First-principles data

r2SCAN+rVV10 run on strontium aluminum niobate (Sr₂AlNbO₆) (Fm3̄m, No. 225), chromium-on-aluminum substitution (CrAl), 1 of 4 replaced finished: net magnetic moment of the simulation cell (spin only) = 3 μ_B, maximum site-projected spin moment = 2.418 μ_B
r2SCAN+D3(BJ)-ATM run on Rb2MgCdF6 (P4/mmm), O substituting for F (next to 2 Cd), 1 in 18 finished: net magnetic moment of the simulation cell (spin only) = 1 μ_B, maximum site-projected spin moment = 0.880 μ_B